Computed values

ordered Ba0.5Ca0.5N2 in C2, -1% (001) biaxial strain / r2SCAN / distance from calcium to the furthest atom in its first coordination sphere 2.832 Å / perpendicular strain ε⊥ along the (001) normal 0.950 %
potassium calcium bromide in Cmcm, -2.25% (001) biaxial strain / HSE06 / distance from calcium to the furthest atom in its first coordination sphere 2.898 Å / perpendicular strain ε⊥ along the (001) normal 1.415 %
CaScZn4 in Pmmm, -1% (001) biaxial strain / r2SCAN / distance from calcium to the furthest atom in its first coordination sphere 3.305 Å / perpendicular strain ε⊥ along the (001) normal 0.560 %
ordered Ba0.5Ca0.5Mo2O4 in Amm2, +3.6% uniaxial strain parallel to [001] / r2SCAN / distance from calcium to the furthest atom in its first coordination sphere 2.594 Å